{"formula": "Y2Pd3CuGa4", "sg": "P-4m2", "case": "neutral Ga vacancy (site 1 of 3), 30-atom cell, from the pure elements", "xc": "HSE06", "remark": "doubtful: it includes the strain energy of another functional's geometry", "ΔEf [eV]": 1.35}
{"formula": "AuAsTe(100) surface", "sg": "C2/m", "case": "11.9 Å thick", "xc": "optB86b-vdW", "remark": "doubtful: it includes the strain energy of another functional's geometry", "surface energy σ [J m⁻²]": 0.39}
{"formula": "WTiO4", "sg": "P21212", "xc": "PBEsol+DMFT", "highest long-lived on-site d-electron moment in the paramagnetic (PM) phase [μ_B]": 0.100, "maximum instantaneous local moment of a d shell [μ_B]": 1.205, "mass enhancement factor": 1.075}
{"formula": "Y8CSe3S4", "sg": "R-3m", "case": "La substituting for Y (next to 3 S and 3 Se), 1 in 16", "xc": "SevenNet-l3i5 (machine-learned potential)", "energy of substitution [eV]": -0.11}
{"formula": "Ti2NbAl5(100) surface", "sg": "I4/mmm", "case": "3.9 Å thick", "xc": "HISS", "work function Φ [eV]": 4.39}
{"formula": "Hf2TaS5Te", "sg": "P1", "case": "N atom occupying a S lattice site (NS) (site 2 of 5), sublattice concentration 1/20", "xc": "r2SCAN+D3(BJ)", "remark": "doubtful: the cells may differ in a second way, such as a distortion that only some of them made, so their differences needn't come from the stated change", "energy of substitution [eV]": 0.32}
{"formula": "ordered BeGeP1.5As0.5", "sg": "C2", "xc": "HSE06", "calculated largest energy gap near the Fermi level [eV]": 1.509, "calculated highest occupied to lowest unoccupied eigenvalue gap [eV]": 1.509}
{"formula": "Co2Al3Si", "sg": "Fd-3m", "xc": "PET-OMat-S (machine-learned potential)", "bulk modulus B [GPa]": 144}
{"formula": "Mo4S7Te", "sg": "P3m1", "xc": "HSE06+D3(BJ)", "calculated largest energy gap near the Fermi level [eV]": 0.467, "calculated highest occupied to lowest unoccupied eigenvalue gap [eV]": 0.467}
{"formula": "CsAg3Se2(100) surface", "sg": "C2/m", "case": "22.8 Å thick", "xc": "CHGNet 0.3.0 (machine-learned potential)", "surface energy σ [J m⁻²]": 0.14}
{"formula": "Sc5RhGa4", "sg": "P4/mmm", "xc": "HSE12", "calculated E_gap [eV]": 0.00}
{"formula": "InGaZnO4", "sg": "R3m", "case": "Au substituting for Zn, 1 in 4", "xc": "mBEEF", "net spin magnetic moment per cell [μ_B]": 1, "maximum spin magnetic moment on a single atom [μ_B]": 0.481}
{"formula": "Ca3W2N6", "sg": "I4/mmm", "case": "(101) surface, 3.8 Å film", "xc": "r2SCAN+SOC", "remark": "doubtful: it includes the strain energy of another functional's geometry", "surface energy σ [J m⁻²]": 0.98}
{"formula": "AlB7P6As2", "sg": "P3m1", "case": "neutral B interstitial (B_i), calculated in a cell of 48 atoms", "xc": "MS1", "density of states N(E) averaged over approximately EF ± 0.4 eV [states/eV per atom]": 0.102}
{"formula": "BaGa3Al(100) surface", "sg": "I4mm", "case": "13.6 Å thick", "xc": "N12", "work function Φ [eV]": 3.16}
{"formula": "half-Heusler ZrNiBi(110) surface", "case": "11.0 Å thick", "xc": "r2SCAN", "density of states N(E) averaged over approximately EF ± 0.2 eV [states/eV per atom]": 0.483}
{"formula": "Ir", "sg": "C2/m", "case": "neutral lattice vacancy (VIr) (site 1 of 2), vs. pure elements, 27 atoms/cell", "xc": "r2SCAN+SOC", "remark": "doubtful: it includes the strain energy of another functional's geometry", "ΔEf [eV]": 1.47}
{"formula": "RbAgC2(110) surface", "sg": "P4/mmm", "case": "12.6 Å thick", "xc": "HISS", "valence band maximum below the vacuum level [eV]": 6.00}
{"formula": "ZrNbSn", "sg": "I4/mmm", "xc": "rMS-RPBEl", "remark": "doubtful: it includes the strain energy of another functional's geometry", "ΔHf [eV atom⁻¹]": -0.48}
{"formula": "Sc2TaB2", "sg": "C2/c", "xc": "r2SCAN", "mass density [g cm⁻³]": 5.949, "mean nearest-neighbor separation [angstrom]": 2.296, "lattice constant a [angstrom]": 5.800, "unit cell dimension b [angstrom]": 10.13, "lattice constant c [angstrom]": 5.841, "angle β between the conventional lattice vectors a and c [degrees]": 108.0}
{"formula": "MnFe5Ni", "sg": "R3m", "xc": "MACE-MPA-0 (machine-learned potential)", "G_Hill [GPa]": 50.89, "Young's modulus E in the Hill approximation [GPa]": 133.1, "stiffness matrix element C11 [GPa]": 224.3, "stiffness matrix element C12 [GPa]": 70.72, "stiffness matrix element C13 [GPa]": 41.44, "stiffness matrix element C33 [GPa]": 281.6}
{"formula": "ordered LaNiGe0.5Si0.5", "sg": "P-6m2", "case": "Co atom occupying a Ni lattice site (CoNi) (next to 3 Ge), sublattice concentration 1/8", "xc": "HSE06", "energy of substitution [eV]": 1.48}
{"formula": "SrTiF6(11-20) surface", "sg": "R-3m", "case": "3.6 Å thick", "xc": "HSE06", "valence band maximum below the vacuum level [eV]": 10.72}
{"formula": "LaAlSi2(11-20) surface", "sg": "P-3m1", "case": "4.2 Å thick", "xc": "r2SCAN", "density of states N(E) averaged over approximately EF ± 0.2 eV [states/eV per atom]": 0.462}
{"formula": "ScZrRuAg", "sg": "P4mm", "xc": "PBEsol", "Debye temperature ΘD from the average sound velocity [K]": 284.9}
{"formula": "HfCrAlC", "sg": "P-6m2", "xc": "HISS", "density of states N(E) averaged over approximately EF ± 0.4 eV [states/eV per atom]": 0.240, "spin polarization near the Fermi level [%]": -16.91, "maximum spin magnetic moment on a single atom [μ_B]": 2.489}
{"formula": "CaAuAl2(001) surface", "sg": "Cmcm", "case": "10.5 Å thick", "xc": "HSE06", "work function Φ [eV]": 4.16}
{"formula": "LaRh6Se8", "sg": "R-3", "xc": "HSE06", "density of states N(E) averaged over approximately EF ± 0.4 eV [states/eV per atom]": 0.318}
{"formula": "PdAu7Ag4", "sg": "P-1", "case": "neutral Ag vacancy (VAg) (next to 3 Ag and 9 Au), vs. pure elements, 24 atoms/cell", "xc": "r2SCAN", "ΔEf [eV]": 0.74}
{"formula": "ordered Hf1.5Ti0.5Pd(110) surface", "sg": "P4mm", "case": "6.8 Å thick", "xc": "r2SCAN", "work function Φ [eV]": 3.93}
{"formula": "Ca2Cu4PtGe3", "sg": "P-4m2", "case": "neutral antisite Pt on the Ge sublattice (PtGe) (4-fold site), calculated in a cell of 30 atoms", "xc": "HSE12s", "density of states N(E) averaged over approximately EF ± 0.4 eV [states/eV per atom]": 0.322}
{"formula": "La2Pd6Al(10-10) surface", "sg": "P-3m1", "case": "9.9 Å thick", "xc": "HSE12s", "calculated E_gap [eV]": 0.00}